Simulation summary

## AgAu₂CuSn₂ in Cmme, no. 67
PET-OMat-S (machine-learned potential) results
G_VRH: 20.58 GPa
Hill-averaged Young's modulus: 57.11 GPa
Poisson's ratio (Hill): 0.388
polycrystalline longitudinal elastic wave velocity v_l: 3.168 km s⁻¹
polycrystalline shear wave velocity: 1.358 km s⁻¹
Debye characteristic temperature from elastic data: 168.6 K

## AgCu₄Ni₃ in Pmm2, no. 25
SevenNet-l3i5 (machine-learned potential) results
G_VRH: 47.18 GPa
Hill-averaged Young's modulus: 127.3 GPa
Poisson's ratio (Hill): 0.349
polycrystalline longitudinal elastic wave velocity v_l: 4.700 km s⁻¹
polycrystalline shear wave velocity: 2.262 km s⁻¹
Debye characteristic temperature from elastic data: 329.6 K

## Cd₂SSe in Cmmm, no. 65
GGA-PBEsol results
G_VRH: 8.40 GPa
Hill-averaged Young's modulus: 23.90 GPa
enthalpy of mixing ΔH_mix from the P42/mnm end members CdSe and CdS: 2.737 meV per atom
polycrystalline longitudinal elastic wave velocity v_l: 3.547 km s⁻¹
polycrystalline shear wave velocity: 1.296 km s⁻¹
Debye characteristic temperature from elastic data: 144.5 K

## NbRu₁₂Ta₃ in Im-3m, no. 229
PET-MAD-S 1.6 (machine-learned potential) results
G_VRH: 84.90 GPa
Hill-averaged Young's modulus: 227.9 GPa
ω_max(Γ) of the simulation cell: 213.7 cm⁻¹
enthalpy of mixing ΔH_mix from the Pm-3m end members NbRu₃ and TaRu₃: -1.520 meV per atom
Poisson's ratio (Hill): 0.342
polycrystalline longitudinal elastic wave velocity v_l: 5.184 km s⁻¹

## Fe₅Ni₂PdPt₂ in P4/mmm, no. 123
PET-OMat-S (machine-learned potential) results
G_VRH: 93.59 GPa
Hill-averaged Young's modulus: 239.2 GPa
C11: 345.9 GPa
C12: 48.97 GPa
C13: 138.8 GPa
C33: 268.1 GPa

## Zn3Sb2O6 in P21/c
r²SCAN results
G_VRH: 17.55 GPa
Hill-averaged Young's modulus: 42.20 GPa
ω_max(Γ) of the simulation cell: 753.6 cm⁻¹
Poisson's ratio (Hill): 0.203
polycrystalline longitudinal elastic wave velocity v_l: 3.075 km s⁻¹
polycrystalline shear wave velocity: 1.878 km s⁻¹

## Au₅BiS₄ in P-1, no. 2
PET-MAD-S 1.6 (machine-learned potential) results
G_VRH: 8.65 GPa
Hill-averaged Young's modulus: 24.40 GPa
Poisson's ratio (Hill): 0.410
polycrystalline longitudinal elastic wave velocity v_l: 2.483 km s⁻¹
polycrystalline shear wave velocity: 0.968 km s⁻¹
Debye characteristic temperature from elastic data: 113.6 K

## Al₂O₅Sr₂ in Ima2, no. 46
rigid-ion Morse (force field) results
G_VRH: 37.46 GPa
Hill-averaged Young's modulus: 102.7 GPa
ω_max(Γ) of the simulation cell: 841.4 cm⁻¹
Poisson's ratio (Hill): 0.371
polycrystalline longitudinal elastic wave velocity v_l: 6.338 km s⁻¹
polycrystalline shear wave velocity: 2.869 km s⁻¹

## ZrTiV4Ge4 in P4/m
PET-OMat-S (machine-learned potential) results
G_VRH: 79.58 GPa
Hill-averaged Young's modulus: 202.1 GPa
ω_max(Γ) of the simulation cell: 314.0 cm⁻¹
enthalpy of mixing ΔH_mix from the P4/mbm end members TiV₂Ge₂ and ZrV₂Ge₂: 6.309 meV per atom
Poisson's ratio (Hill): 0.270
polycrystalline longitudinal elastic wave velocity v_l: 6.082 km s⁻¹

## InRuScZr in P4mm, no. 99
PET-MAD-S 1.6 (machine-learned potential) results
G_VRH: 37.71 GPa
Hill-averaged Young's modulus: 97.80 GPa
C11: 189.2 GPa
C12: 34.87 GPa
C13: 66.43 GPa
C33: 73.76 GPa

## rock-salt SbY
PET-OMat-S (machine-learned potential) results
G_VRH: 31.20 GPa
Hill-averaged Young's modulus: 79.73 GPa
C11: 138.8 GPa
C12: 20.30 GPa
C44: 19.69 GPa
Poisson's ratio (Hill): 0.278

## ZrCuGa in P-6m2
MACE-MPA-0 (machine-learned potential) results
G_VRH: 60.36 GPa
Hill-averaged Young's modulus: 151.7 GPa
C11: 222.0 GPa
C12: 76.27 GPa
C13: 70.26 GPa
C33: 112.2 GPa

## Hf₅MnRh₄ in P4/mmm, no. 123
MACE-MPA-0 (machine-learned potential) results
G_VRH: 48.87 GPa
Hill-averaged Young's modulus: 133.2 GPa
C11: 214.2 GPa
C12: 128.4 GPa
C13: 139.5 GPa
C33: 210.3 GPa

## Hf₃Mg₈Pb₄Zr in I4/mmm, no. 139
PET-MAD-S 1.6 (machine-learned potential) results
G_VRH: 37.15 GPa
Hill-averaged Young's modulus: 92.33 GPa
ω_max(Γ) of the simulation cell: 284.1 cm⁻¹
enthalpy of mixing ΔH_mix from the P4/mmm end members Mg₂HfPb and Mg₂ZrPb: 0.183 meV per atom
Poisson's ratio (Hill): 0.243
polycrystalline longitudinal elastic wave velocity v_l: 3.760 km s⁻¹

## Si₂Sn₃ in R3m, no. 160
PET-OMAD-S (machine-learned potential) results
G_VRH: 24.31 GPa
Hill-averaged Young's modulus: 63.25 GPa
C11: 89.05 GPa
C12: 36.60 GPa
C13: 31.34 GPa
C33: 99.87 GPa

## AlScTe₃ in R-3, no. 148
SevenNet-l3i5 (machine-learned potential) results
G_VRH: 16.96 GPa
Hill-averaged Young's modulus: 43.81 GPa
C11: 58.15 GPa
C12: 23.86 GPa
C13: 24.35 GPa
C33: 54.37 GPa

## Al₄InPSb₄ in I-4, no. 82
PET-OMAD-S (machine-learned potential) results
G_VRH: 26.93 GPa
Hill-averaged Young's modulus: 69.21 GPa
C11: 83.34 GPa
C12: 35.21 GPa
C13: 41.76 GPa
C33: 78.28 GPa

## Si₂Ti₂W in P4/mbm, no. 127
r²SCAN results
remark: doubtful: the k-mesh, or the interpolation on it, may be too coarse
G_VRH: 127.7 GPa
Hill-averaged Young's modulus: 313.4 GPa
C11: 387.0 GPa
C12: 143.9 GPa

## ScZr4Ru5 in P4/mmm
PET-MAD-S 1.6 (machine-learned potential) results
G_VRH: 66.67 GPa
Hill-averaged Young's modulus: 172.4 GPa
C11: 313.0 GPa
C12: 57.07 GPa
C13: 50.69 GPa
C33: 309.2 GPa

## Li₂Na₂NpO₅ in Cm, no. 8
GGA-PBEsol results
G_VRH: 35.38 GPa
Hill-averaged Young's modulus: 89.20 GPa
ω_max(Γ) of the simulation cell: 679.1 cm⁻¹
largest atomic spin magnetic moment: 0.904 μB
enthalpy of mixing ΔH_mix from the I4/m end members Na₄NpO₅ and Li₄NpO₅: 26.97 meV per atom
Poisson's ratio (Hill): 0.261

## ScMn2Ga4 in I4/mmm
MACE-MPA-0 (machine-learned potential) results
G_VRH: 56.23 GPa
Hill-averaged Young's modulus: 136.6 GPa
C11: 162.8 GPa
C12: 77.14 GPa
C13: 22.96 GPa
C33: 155.1 GPa

## Al₃Mn₄Rh₈Si in Pm-3m, no. 221
SevenNet-0 (machine-learned potential) results
G_VRH: 41.39 GPa
Hill-averaged Young's modulus: 116.7 GPa
ω_max(Γ) of the simulation cell: 270.4 cm⁻¹
enthalpy of mixing ΔH_mix from the Fm-3m end members MnRh₂Al and MnRh₂Si: -1.109 meV per atom
Poisson's ratio (Hill): 0.410
polycrystalline longitudinal elastic wave velocity v_l: 5.583 km s⁻¹

## CaLa₄MgS₃Se₃ in P2/m, no. 10
PET-OMat-S (machine-learned potential) results
G_VRH: 31.02 GPa
Hill-averaged Young's modulus: 80.06 GPa
ω_max(Γ) of the simulation cell: 269.2 cm⁻¹
enthalpy of mixing ΔH_mix from the P2/m end members CaMgLa₄S₆ and CaMgLa₄Se₆: 24.32 meV per atom
Poisson's ratio (Hill): 0.290
polycrystalline longitudinal elastic wave velocity v_l: 4.511 km s⁻¹

## Cu₃Eu₂Ga₄Zn in Cm, no. 8
PET-OMat-S (machine-learned potential) results
G_VRH: 26.14 GPa
Hill-averaged Young's modulus: 69.24 GPa
ω_max(Γ) of the simulation cell: 229.2 cm⁻¹
enthalpy of mixing ΔH_mix from the P4/nmm end members EuCu₂Ga₂ and EuZn₂Ga₂: 1.401 meV per atom
Poisson's ratio (Hill): 0.324
polycrystalline longitudinal elastic wave velocity v_l: 3.678 km s⁻¹

## Cd₂PoS in I-42d, no. 122
WC results
G_VRH: 12.55 GPa
Hill-averaged Young's modulus: 34.64 GPa
C11: 58.83 GPa
C12: 42.69 GPa
C13: 43.23 GPa
C33: 56.41 GPa

## Al₃As₅BIn in R3m, no. 160
GGA-PBEsol results
G_VRH: 36.36 GPa
Hill-averaged Young's modulus: 93.53 GPa
C11: 118.6 GPa
C12: 49.08 GPa
C13: 41.16 GPa
C33: 159.4 GPa

## I₁₂K₃RbSn₂ in P1, no. 1
MACE-MPA-0 (machine-learned potential) results
G_VRH: 2.37 GPa
Hill-averaged Young's modulus: 6.51 GPa
ω_max(Γ) of the simulation cell: 144.9 cm⁻¹
enthalpy of mixing ΔH_mix from the P21/c end members K₂SnI₆ and Rb₂SnI₆: 0.566 meV per atom
Poisson's ratio (Hill): 0.371
polycrystalline longitudinal elastic wave velocity v_l: 1.700 km s⁻¹

## HfPd₅Sc₄ in P4/mmm, no. 123
PET-OMat-S (machine-learned potential) results
G_VRH: 33.50 GPa
Hill-averaged Young's modulus: 91.31 GPa
C11: 140.8 GPa
C12: 98.20 GPa
C13: 95.32 GPa
C33: 139.4 GPa

## NiRu₂Sc₃ in P4/mmm, no. 123
GGA-PBEsol results
G_VRH: 62.05 GPa
Hill-averaged Young's modulus: 162.5 GPa
C11: 255.3 GPa
C12: 88.99 GPa
C13: 86.58 GPa
C33: 242.9 GPa

## GeS₈Si₃ in I-42m, no. 121
MACE-MPA-0+D3(BJ) (machine-learned potential) results
G_VRH: 15.19 GPa
Hill-averaged Young's modulus: 38.29 GPa
ω_max(Γ) of the simulation cell: 567.6 cm⁻¹
enthalpy of mixing ΔH_mix from the P42/nmc end members GeS₂ and SiS₂: -4.167 meV per atom
Poisson's ratio (Hill): 0.260

## Ti2Co3Ir in R-3m
MACE-MPA-0 (machine-learned potential) results
G_VRH: 77.61 GPa
Hill-averaged Young's modulus: 207.5 GPa
ω_max(Γ) of the simulation cell: 369.4 cm⁻¹
Poisson's ratio (Hill): 0.337
polycrystalline longitudinal elastic wave velocity v_l: 5.709 km s⁻¹
polycrystalline shear wave velocity: 2.831 km s⁻¹

## BaInZn in C2/m, no. 12
PET-OMat-S (machine-learned potential) results
remark: doubtful: it relaxed to a cell whose proportions differ from the given one's by over 8%
G_VRH: 13.21 GPa
Hill-averaged Young's modulus: 33.90 GPa
Poisson's ratio (Hill): 0.283
polycrystalline longitudinal elastic wave velocity v_l: 2.760 km s⁻¹
polycrystalline shear wave velocity: 1.519 km s⁻¹
Debye characteristic temperature from elastic data: 161.0 K